Crystal & Space group & Case & Theory & Result \\
\hline
WRu$_7$ & P-6m2 & at 600 K & DFT (r2SCAN) & median mean free path of heat-carrying phonons 14 nm; median group velocity of heat-carrying phonons 2.3 km/s; median relaxation time τ of the heat carriers 7.1 ps \\
Ba$_7$Bi$_4$O & C2/m & - & HSE06+SOC & σ/τ (undoped, best-conducting axis, 600 K) 0.00023 ×10¹⁸ per Ω m s; σ/τ (undoped, best-conducting axis, 900 K) 0.013 ×10¹⁸ per Ω m s; second-highest principal conductivity over scattering time at 600 K without doping 0.00017 ×10¹⁸ per Ω m s; second-highest principal conductivity over scattering time at 900 K without doping 0.0088 ×10¹⁸ per Ω m s; smallest principal value of intrinsic σ/τ at 600 K 0.00014 ×10¹⁸ per Ω m s; smallest principal value of intrinsic σ/τ at 900 K 0.0074 ×10¹⁸ per Ω m s \\
KLaPdO$_3$ & C2/m & free carriers (electrons) & HSE06+SOC & Seebeck coefficient at 900 K and a carrier concentration of 1e+18 cm⁻³ -700 uV/K; Seebeck coefficient at 900 K and a carrier concentration of 1e+19 cm⁻³ -501 uV/K; Seebeck coefficient at 900 K and a carrier concentration of 1e+20 cm⁻³ -304 uV/K; Seebeck coefficient at 900 K and a carrier concentration of 1e+21 cm⁻³ -120 uV/K \\
Ba5PN5 & C2/m & - & DFT (r2SCAN) & formation energy per atom -0.9 eV atom⁻¹ \\
RhAuZn$_2$ & P4/mmm & - & PBEsol+SOC & median phonon energy weighted by contribution to the resistivity at 77 K 12 meV \\
Ag$_2$CuVTe$_4$ & P-42m & - & r2SCAN+rVV10 and r2SCAN & elastic modulus c$_{11}$ 44.7 GPa; elastic modulus c$_{12}$ 15.1 GPa; elastic modulus c$_{13}$ 17.0 GPa; elastic modulus c$_{33}$ 49.1 GPa; elastic modulus c$_{44}$ 11.4 GPa; elastic modulus c$_{66}$ 7.1 GPa \\
YAl3N4 & Cm & - & DFT (r2SCAN) & refractive index for light polarized at θ = 66° from z and φ = 180° from x 2.199; refractive index for light polarized along the b axis 2.248; refractive index for light polarized at θ = 24° from z and φ = 0° from x 2.273 \\
Ba$_2$CrNbO$_6$ & P6$_3$/mmc & - & r2SCAN+U & mean linear expansion coefficient α at 1000 K 10.9 ×10⁻⁶ K⁻¹; mean linear expansion coefficient α at 1300 K 11.0 ×10⁻⁶ K⁻¹ \\
Hf$_2$N$_2$Se & P-3m1 & at 300 K & DFT (r2SCAN) & median group speed of heat-carrying modes in the direction of best heat conduction 1.7 km/s; τ$_{median}$ of heat carriers along the axis of largest κ 16 ps \\
HfSeS & P3m1 & at 600 K & r2SCAN+rVV10 & median velocity of phonons carrying heat along the worst-conducting direction 1.3 km/s; median τ$_{ph}$ (heat carriers, lowest-κ direction) 41 ps \\
KLi6BiO6 & R-3m & at 600 K & DFT (r2SCAN) & κ$_L$,a 3.4 W/m-K; b-axis lattice thermal conductivity 3.4 W/m-K; c-axis lattice thermal conductivity 3.8 W/m-K \\
LaMg$_4$Cu & P-62m & - & DFT (r2SCAN) & T$_c$ using a Morel–Anderson pseudopotential μ* of 0.10 0.20 K; T$_c$ using a Morel–Anderson pseudopotential μ* of 0.16 0.00 K \\